Simulation summary

diffusion of the O vacancy along the (100) twin boundary in monoclinic HfO2 (charge 0) was studied in DD-PBE0 (remark: the same calculation in r2SCAN missed its lab check; not relaxed in its magnetic state), where its point-defect segregation energy from bulk HfO2 (negative if exothermic) equals 0.01 eV.